Calculated properties

Crystal & Space group & Case & Functional & Remark & Density of states within about 0.4 eV of the Fermi level [states/eV per atom] \\
\hline
ordered Hf$_{0.2}$Ti$_{0.8}$C & R-3m & - & HSE & - & 0.103 \\
Pd5Zn2Si & Pbam & - & HSE & - & 0.210 \\
BiCuZn & - & two-dimensional crystal & r²SCAN & doubtful & 0.244 \\
N$_{2}$NbY & Pnma & neutral Nb vacancy defect ($\mathrm{Vac_{Nb}}$), cell size N$_{atoms}$ = 32 & r²SCAN & - & 0.266 \\
ZrRhPdAu & Pmmm & neutral Au vacancy, 32-atom cell & r²SCAN & doubtful: the average over energy may be far from the value at the Fermi level itself, and can even change the other way & 0.142 \\
Sr$_{4}$Te$_{5}$Y & I4/m & neutral Te vacancy defect ($\mathrm{Vac_{Te}}$) (next to 4 Sr and 2 Y), cell size N$_{atoms}$ = 30 & r²SCAN & - & 0.377 \\
CaCoRuSi$_{2}$ & I-4m2 & Ni at the Co position ($\mathrm{Ni_{Co}}$), 1 out of 5 & GGA-PBEsol & - & 0.489 \\
N$_{2}$Sc$_{3}$Zn & P6$_{3}$/mmc & In at the Zn position ($\mathrm{In_{Zn}}$), 1 out of 8 & GGA-PBEsol & - & 0.495 \\
AgPd$_{9}$Zn$_{2}$ & P4/mmm & neutral Zn vacancy defect ($\mathrm{Vac_{Zn}}$), cell size N$_{atoms}$ = 48 & vdW-DF2 & - & 0.881 \\
ordered Sn$_{0.5}$Ge$_{0.4375}$Si$_{0.0625}$ & P3m1 & neutral Sn vacancy defect ($\mathrm{Vac_{Sn}}$) (site 4 of 8), cell size N$_{atoms}$ = 48 & GGA-PBEsol & - & 0.209 \\
fluorite-type PtSn2 & Fm-3m & Pb substituting for Sn, 1 in 16 & OFR2 & - & 0.361 \\
Mg2Pt4AlSi3 & P-4m2 & neutral Pt-on-Si antisite (8-fold site), 40-atom cell & r²SCAN & - & 0.327 \\